DFT results

C16H16N2Te4 (space group P-1); rVV10; effective mass of electrons: 2.39 m0
C3H5NTe2 (space group P-1, #2); TASK (remark: doubtful); effective mass of electrons: 1.45 m0